Computed values

We ran DFT (r2SCAN) on the silicon-cadmium pair (Si(In)–Cd(In)) in zinc-blende InP (charge 0, Cs symmetry, local vibrational mode: the 7th highest of 8 found about its light atoms, in a phonon gap) (remark: its lab check passed, but had no case like this; further local modes may be missing) and found that its change in harmonic wavenumber when the defect's silicon-28 atom is replaced by silicon-30 is -1.9 cm⁻¹.
We ran DFT (r2SCAN) on the nitrogen-carbon pair (N(O)–C(O)) in polar orthorhombic HfO2 in Pca2_1 (charge +3, at a 3-fold site of O, C1 symmetry, local vibrational mode: the highest of 2, shared by the defect's C and N) (remark: its lab check passed, but had no case like this; the structure may be metastable in r2SCAN) and found that its change in harmonic vibrational frequency on ¹⁵N labelling of the ¹⁴N atom of the defect is -22.6 cm⁻¹ and its ¹²C→¹³C isotope shift of the harmonic frequency for the defect's C atom is -34.0 cm⁻¹.